With LDA, we obtain for a neutral Al-on-Y antisite defect (next to 2 Al and 5 Ga) in orthorhombic ordered YGa0.75Al0.25 (Pmm2) (relative to the pure elements, supercell of 32 atoms) (remark: doubtful: it includes the strain energy of another functional's geometry) an energy of formation of 1.85 eV.
Calculations on the neutral Si self-interstitial in tetragonal PdZr2Si2 (P4/mbm) (relative to the pure elements, supercell of 40 atoms) with optB88-vdW (remark: doubtful: it includes the strain energy of another functional's geometry) yield an energy of formation of 1.33 eV.
Calculations on a neutral Cd vacancy (site 1 of 2) in monoclinic HgCd2Mg3Te6 (Cm) (relative to the pure elements, supercell of 36 atoms) with LDA (remark: doubtful: it includes the strain energy of another functional's geometry) yield an energy of formation of 2.92 eV.
Calculations on a neutral Sc-on-Ag antisite defect (site 2 of 3) in monoclinic Ag5IrSc6 (C2/m) (relative to the pure elements, supercell of 36 atoms) with r2SCAN+rVV10 (remark: doubtful: it includes the strain energy of another functional's geometry) yield an energy of formation of 1.19 eV.
With PBEsol, we obtain for a neutral Rh vacancy (12-fold site) in Ce4Rh12Si (Im-3m) (34-atom cell, from the pure elements) an energy of formation of 1.56 eV.
With HSE06, we obtain for a neutral N vacancy (next to 5 Hf and 1 Ti) in rhombohedral TiHf6N7 (R-3) (relative to the pure elements, supercell of 28 atoms) (remark: doubtful: it includes the strain energy of another functional's geometry) an energy of formation of 3.18 eV.
With MACE-MPA-0 (machine-learned potential), we obtain for a neutral Ge-on-Sn antisite (next to 2 C) in Sn2Si6C5Ge3 (Pm) (32-atom cell, from the pure elements) an energy of formation of -0.91 eV.
With r²SCAN, we obtain for a neutral Ru-on-In antisite defect in tetragonal InRu3Nb2 (P4/mmm) (relative to the pure elements, supercell of 24 atoms) an energy of formation of 2.00 eV.